Formula, Space group, Case, Functional, Result
TiSiC2, R3m, -, PBEsol, lowest zone-centre optic mode frequency (negative when imaginary) 164.3 cm^-1; mean high-frequency relative permittivity 13.30; polarization-averaged long-wavelength refractive index 3.647
rhombohedral tetraaluminium tricarbide, R-3m, +1.5% (0001) biaxial strain, CHGNet 0.3.0 (machine-learned potential), lowest zone-centre optic mode frequency (negative when imaginary) 129.6 cm^-1